DFT results

r2SCAN+U+rVV10 run on Cu₁₃O₇ (C2/m, #12), (010) slab (remark: may be polar) finished: surface energy per unit area = 1.04 J m⁻²
r²SCAN run on Pt₆NiCoMn₈ (Cmcm, #63), (110) slab finished: surface energy per unit area = 1.67 J m⁻²
r²SCAN run on Ga₂Ni₂Ge (P3̄m1, #164), (112̄0) slab, no spin finished: surface energy per unit area = 1.01 J m⁻²
r²SCAN run on AlCuMgLi (F4̄3m, #216), (221) slab finished: surface energy per unit area = 1.09 J m⁻²